First-principles data

r²SCAN with semicore states gives an O atom (bonded to 2 In, 1 Ga and 1 Zn at 1.86 to 2.27 Å) in amorphous-phase InGaZnO4 (non-defective cell, melt-quench realization 1) (remark: such values missed their lab check; a learned potential made the glass) a quadrupole coupling C_Q of ¹⁷O of 1.75 MHz.